Computed values

TaCl₅ adsorbed on hydroxylated hexagonal La₂O₃(0001) with 10.0 OH per nm², molecularly adsorbed at 0.83 per nm² by r2SCAN+rVV10 (remark: one of several forms of this termination; the surface is metastable, as it has a lower form; a bond of the surface opens) → net atoms-in-molecules (Bader) charge on the adsorbate -0.47 e, vacuum level shift ΔE_vac due to adsorption 2.24 eV
amorphous InGaZnO4 (cooled at 270 K/ps), Zn atom (bonded to 4 O; 2.63 Å from the defect) at an O vacancy holding one H (charge -1; as H on metal; the missing O was bonded to 2 In and 1 Ga; nearest metals Zn at 1.5 Å, In at 1.9 Å, Zn at 2.1 Å, Zn at 2.6 Å and Ga at 3.0 Å) by HSE06 on r2SCAN geometries (remark: such values missed their lab check; a learned potential made the glass; metals trap two of the electrons, and in HSE06 such forms are almost never as stable as charge +1; includes a lasting rearrangement of the glass) → C_Q(⁶⁷Zn) 36.1 MHz
3C-SiC in F-43m, Ar migration by the interstitial mechanism, path: the lowest for long-range travel, charge 0 by PBEsol (remark: not checked against measurements) → migration energy 1.79 eV, migration volume ΔVm = ∂Em/∂P 3.3 Å³, minimum ∂Em/∂ε_biax over orientations, (001) plane, tensile strain positive -78 meV/%, rate of change of the diffusion barrier with equibiaxial tensile strain in the (001) plane, highest value over orientations -33 meV/%, lower limit over orientations of the slope of hopping barrier versus tensile strain, uniaxial loading along [110] -158 meV/%, largest (most positive) strain coefficient of the migration energy among orientations, under uniaxial tension along [110] 75 meV/%
θ-tantalum mononitride in P6̄m2, cell and coordinates from the r²SCAN meta-GGA by HSE06 + Boltzmann transport with a constant relaxation time (remark: the same calculation in r2SCAN missed its lab check on Hall coefficients for a constant mean free path; its Fermi surface is small, so slight doping could change this greatly) → ordinary Hall coefficient for B ∥ a and ωcτ ≪ 1 at 295 K (RH < 0 for electrons) 614 ×10⁻¹⁰ m³/C, ordinary Hall coefficient R0 in the low-field limit (T = 295 K, H ∥ c, negative for electrons) 497 ×10⁻¹⁰ m³/C, orientationally averaged weak-field ordinary Hall coefficient at 295 K 575 ×10⁻¹⁰ m³/C
gallium(III) nitride in P6₃mc, H_i at the threading screw dislocation (b = c), b = [0001], line direction [0001], lowest-energy core found, one defect every 10.4 Å along the line by r²SCAN → distance between hydrogen and its closest atom in the bulk, charge +1 1.01 Å, net charge on the hydrogen atom from Löwdin population analysis, for the bulk defect with total charge +1 0.24 e
aqueous Si–N bond hydrolysis in the silicon nitride model cluster Si(NHSiH₃)₃-NH₂ with assistance from H₂PO₄⁻, associative pathway, 3 additional explicit waters, etchant concentration 1 mol/L by LC-ωPBE-D3(BJ)/SMD//B3LYP-D4 (remark: this method missed its lab check; the change with temperature is unreliable; ωB97M-V's Si-N barriers are far below those from measured etch rates) → lg(k/s⁻¹) per bond from Eyring theory at 80 °C and c(etchant) = 1 mol/L 4.0, lg(k/s⁻¹) per bond from Eyring theory at 160 °C and c(etchant) = 1 mol/L 4.6
rock-salt AlN co-doped with 8.33 at.% B and 8.33 at.% Lu (cation basis), zero pressure, one Al₄₀B₄Lu₄N₄₈ SQS by r2SCAN+rVV10 → effective number of nearest neighbors of Al 5.6, average bond length lav of Al 2.026 Å, effective number of nearest neighbors of Lu 5.9, average bond length lav of Lu 2.209 Å, effective number of nearest neighbors of B 3.0, average bond length lav of B 1.491 Å
Pt₂Al₃ in P3̄m1, aluminum-on-platinum-site plus platinum monovacancy pair by RPBE + transition-state theory with r2SCAN vibrations (remark: the same calculation in r2SCAN missed its lab check on diffusion in compounds; a lower path may exist) → log10(D_defect,c / cm² s⁻¹) at 300 °C -27.2